{"compound": "MgHg₇O₈", "space_group": "P3m1", "method": "hybrid DFT (HSE06)", "average volume per atom [Å3/atom]": 16.8}
{"compound": "Nb4Ni4Si7", "space_group": "I4/mmm", "method": "DFT (r2SCAN)", "E_f [eV atom⁻¹]": -0.65}
{"compound": "delta-GaSe", "space_group": "P6₃mc", "method": "hybrid DFT (HSE06)", "valence band complexity factor Nv*K* from HSE06": 2.3, "HSE06 hole effective mass along the lightest direction [m0]": 0.15, "mh* in the heaviest direction (HSE06) [m0]": 1.46, "smallest HSE06-calculated vertical energy distance from the hole band to the next band near the VB edge [eV]": 0.33, "assured valence-band Fermi surface complexity factor Nv*K* from HSE06": 2.3, "assured hole density-of-states effective mass (HSE06) [m0]": 0.66}
{"compound": "K₂S₂", "space_group": "P-62m", "method": "r2SCAN+rVV10", "crystal density [g/cm^3]": 1.99, "formation energy ΔEcp relative to the most competing phases [meV atom⁻¹]": -30, "atomisation energy per atom [eV atom⁻¹]": 3.11, "experiment": "density 1.973 g/cm³"}
{"compound": "NiSi₂", "space_group": "Fm-3m", "method": "linear response in r2SCAN", "dimensionless e-ph coupling constant": 0.27}
{"compound": "Ba₂La₂Se₅", "space_group": "Cmcm", "method": "a fit to the RPA's screening (on r2SCAN's bands)", "range-separation parameter μ [Å⁻¹]": 1.19}
{"compound": "YMoN₂", "space_group": "Pnma", "system": "(112) slab", "method": "DFT (r2SCAN)", "surface energy γ [J m⁻²]": 1.86}
{"compound": "Fe2P-type Pt₂Ge", "space_group": "P-62m", "method": "r2SCAN, from the Fermi surface", "mean free-carrier plasma frequency ωpl [eV]": 4.26}